According to r2SCAN, BaLa4Ti4O15 in P3c1 has a basal-plane hole effective mass of 5.9 m_0 and a c-axis hole mass mh,c of 8.0 m_0.
According to r2SCAN, TiFe3Si2 in P-3m1, no. 164 has a basal-plane hole effective mass of 0.31 m_0 and a c-axis hole mass mh,c of 0.43 m_0.
According to r2SCAN, K3Pr(PO4)2 in P21/m, no. 11 has an effective mass of holes in the a direction of 7.7 m_0, a m*h,b of 11 m_0 and an effective mass of holes along c* of 30 m_0.
At the r2SCAN level, Na3Cr2P3S12 in P21/c, no. 14 shows a mh at 11° to [100] of 12 m_0, a m*h,b of 42 m_0 and a mh at 11° to the (001) plane normal of 43 m_0.
According to r2SCAN, Ba7Pd(BO3)6 in R-3, no. 148 has a basal-plane hole effective mass of 11 m_0 and a c-axis hole mass mh,c of 6.6 m_0.
According to r2SCAN+U, SrCrSn(PO4)3 in R-3, no. 148 has a basal-plane hole effective mass of 39 m_0.
At the r2SCAN+rVV10 level, NpTeCl in Pmmn, no. 59 shows a m*h,b of 0.35 m_0 and an effective mass of holes in the a direction of 11 m_0.
According to r2SCAN, SrLa2ZnO5 in I4/mcm, no. 140 has a basal-plane hole effective mass of 1.6 m_0 and a c-axis hole mass mh,c of 1.5 m_0.